DFT results

formula & symmetry & theory & result \\
\hline
Ba$_{3}$LaIrO$_{6}$ & R$\bar{3}$c, No. 167 & r²SCAN & electron density of states mass 2.0 m_e; effective density of conduction states at 300 K 7e+19 per cm³; distance to the next conduction band 0.47 eV; hole mass 4.0 m_e; hole density of states mass 7.0 m_e; effective density of valence states at 300 K 4.6e+20 per cm³ \\
RbK2Cu3Sb2 & R-3m, #166 & r2SCAN+rVV10 & electron density of states mass 0.53 m_e; effective density of conduction states at 300 K 9.8e+18 per cm³; distance to the next conduction band 0.65 eV; hole mass 0.85 m_e; hole density of states mass 4.7 m_e; effective density of valence states at 300 K 2.5e+20 per cm³ \\
Rb$_{2}$TeO$_{4}$ & Ama2, No. 40 & r²SCAN & electron density of states mass 0.63 m_e; effective density of conduction states at 300 K 1.3e+19 per cm³; distance to the next conduction band 0.93 eV; hole mass 11 m_e; hole density of states mass 13 m_e; effective density of valence states at 300 K 1.1e+21 per cm³ \\
C$_{4}$H$_{4}$N$_{2}$S$_{2}$ & P2$_{1}$/c, No. 14 & r2SCAN+rVV10 & electron density of states mass 6.2 m_e; effective density of conduction states at 300 K 3.9e+20 per cm³; distance to the next conduction band 0.00 eV; hole mass 7.6 m_e; hole density of states mass 15 m_e; effective density of valence states at 300 K 1.5e+21 per cm³ \\
CoSb(PO$_{4}$)$_{2}$ & P$\bar{1}$, No. 2 & r2SCAN+U & electron density of states mass 1.8 m_e; effective density of conduction states at 300 K 6.2e+19 per cm³; distance to the next conduction band of its spin 0.35 eV; hole mass 25 m_e; hole density of states mass 11 m_e; effective density of valence states at 300 K 8.9e+20 per cm³ \\
K$_{3}$LaP$_{2}$S$_{8}$ & P2$_{1}$/c, No. 14 & r2SCAN+rVV10 & electron density of states mass 2.9 m_e; effective density of conduction states at 300 K 1.2e+20 per cm³; distance to the next conduction band 0.00 eV; hole mass 1.3 m_e; hole density of states mass 3.0 m_e; effective density of valence states at 300 K 1.3e+20 per cm³ \\
Na$_{2}$SrMgBi$_{2}$ & Pmc2$_{1}$, No. 26 & r2SCAN+rVV10 & electron density of states mass 0.065 m_e; effective density of conduction states at 300 K 4.1e+17 per cm³; distance to the next conduction band 0.88 eV; hole mass 0.39 m_e; hole density of states mass 0.69 m_e; effective density of valence states at 300 K 1.4e+19 per cm³ \\
CH$_{4}$O$_{2}$N$_{2}$ & P2$_{1}$2$_{1}$2$_{1}$, No. 19 & r2SCAN+rVV10 & electron density of states mass 3.9 m_e; effective density of conduction states at 300 K 1.9e+20 per cm³; distance to the next conduction band 0.00 eV; hole mass 4.4 m_e; hole density of states mass 6.5 m_e; effective density of valence states at 300 K 4.2e+20 per cm³ \\